r2SCAN+D3(BJ)-ATM+SOC predicts that hexagonal SnSc4C2Sb (space group P-6m2) (remark: doubtful: it includes the strain energy of another functional's geometry) has a formation energy from the elements of -0.90 eV per atom. MN15-L gives KAlS2 (space group I-42d) (remark: doubtful) a hole effective mass (harmonic mean over directions) of 1.670 m_0. PET-OMat-S (machine-learned potential) predicts that MgCd3Hg2Se2Te4 (space group P1) has a mean atomic volume of 33.8 A^3/atom. DFT (r2SCAN) gives rhombohedral BiZnAsSe (space group R3m) (remark: without LO-TO splitting) an ω_max(Γ) of 230 1/cm. SevenNet-0 (machine-learned potential) predicts that cubic Sn2Ir (space group Fm-3m) (remark: without LO-TO splitting) has an ω_max(Γ) of 128 1/cm. WC predicts that Mg2HgZn2Te5 (space group R3m) has an average electron effective mass of 0.06 m_0. DFT (r2SCAN) gives tetragonal In3CuSb2Te2 (space group P-4m2) (remark: doubtful: the gap is so narrow that the bands may be crossed or inverted) a calculated smallest valence-to-conduction band gap at the same k-point of 0.083 eV. hybrid DFT (HSE06) gives monoclinic Sr2Ca2Pb2P2BiSb (space group Cm) a mean atomic volume of 32.7 A^3/atom. DFT (PBEsol) predicts that tetragonal AlInCu2Se4 (space group I-42m) (remark: doubtful: the gap is so narrow that the bands may be crossed or inverted) has a calculated smallest valence-to-conduction band gap at the same k-point of 0.052 eV. PET-MAD-S 1.6 (machine-learned potential) predicts that tetragonal GaPt2TiCa (space group I-4m2) has a VRH shear modulus G of 36.08 GPa, an E_Hill of 97.92 GPa, a c11 of 136.2 GPa, a c12 of 93.13 GPa, a c13 of 99.76 GPa and a c33 of 185.9 GPa. DFT (PBEsol) predicts that orthorhombic CoV2 (space group Fmmm) has a mean atomic volume of 11.8 A^3/atom. HISS+SOC gives hexagonal tantalum nitride (space group P-62m) (-1.6% biaxial strain parallel to (0001)) a near-Fermi-level density of states (DOS, window half-width ≈ 0.2 eV) of 0.057 states/eV per atom, an energy relative to the unstrained structure of 14.24 meV per atom and a mean in-plane stress (negative in compression) of -12.88 GPa. hybrid DFT (HSE06) predicts that tetragonal RhIrFeW (space group I-4m2) has a mean atomic volume of 14.0 A^3/atom. hybrid DFT (HSE06) predicts that trigonal ZnCd3S3Te (space group P3m1) has a calculated E_gap of 0.64 eV. DFT (r2SCAN) gives orthorhombic Ca2Sr2Rb3CsAs4 (space group Fmm2) (1 GPa) (remark: without LO-TO splitting) an ω_max(Γ) of 215 1/cm. DFT (PBEsol) gives tetragonal TiZrSi (space group I4/mmm) (+1.2% biaxial strain parallel to (001)) a min. optical phonon freq. at Γ (imag. as negative) of 135.8 1/cm.